With GAM, we obtain for Fe2Pb3V (#65) (remark: doubtful: it includes the strain energy of another functional's geometry) an enthalpy of formation of 0.60 eV/atom. Calculations on the (100) facet of AlCuGa (#129) (slab thickness = 10.2 Å) with GAM (remark: doubtful: it includes the strain energy of another functional's geometry) yield a γ_surf of 0.99 J m⁻². With GW (G0W0 from HSE06), we obtain for V_{C}^{0} (site 2 of 6) in C3Si2Ti (#8) (supercell of 48 atoms) a theoretical widest band gap in the vicinity of the Fermi level of 0.852 eV and a theoretical energy gap between occupied and unoccupied states of 0.852 eV. With GGA-PBEsol, we obtain for V_{Si}^{0} (site 1 of 3) in C5GeSi6 (#115) (supercell of 48 atoms) a maximum displacement of a host atom from its unrelaxed position of 1.933 Å. With r²SCAN, we obtain for Si_{Ga} (site 1 of 2) in GaIn3O6 (#148) (1 out of 4) (remark: doubtful) a substitutional energy of -1.23 eV. With r²SCAN, we obtain for Ni_{Pd} (site 2 of 3) in Hf4Pd3Rh (#6) (1 out of 12) a lattice constant a of 5.371 Å, a lattice constant b of 4.381 Å, a lattice parameter c of 6.167 Å, a ⟨d_NN⟩ (dopant site, 11-fold coordination) of 2.843 Å and a volume change per atom of -0.759 %. Calculations on Br6KRbRe (#216) with r²SCAN (remark: not the ground state) yield a longitudinal wave velocity of the polycrystalline aggregate of 2.358 km/s, a transverse wave speed c_T in a polycrystalline solid of 1.313 km/s and a θ_D^el of 136.7 K. Calculations on the (11-20) surface of Au2AgCuIn (R3m) (7.4 Å film) with r²SCAN yield a vacuum work function of 4.31 eV. Calculations on the (110) facet of LaRh4Sc5 (#123) (slab thickness = 9.1 Å) with HSE yield a density of states within about 0.2 eV of the Fermi energy of 0.614 states/eV per atom. With optPBE-vdW, we obtain for AgMo6 (#69) a theoretical bandgap of 0.00 eV. With rev-vdW-DF2, we obtain for the (11-20) facet of Al2N4ScY (#160) (slab thickness = 7.8 Å) a valence band maximum below the vacuum level of 3.83 eV. Calculations on the (10-10) facet of Ag3Cu (#166) (slab thickness = 8.1 Å) with vdW-DF3-opt2 yield a theoretical bandgap of 0.00 eV.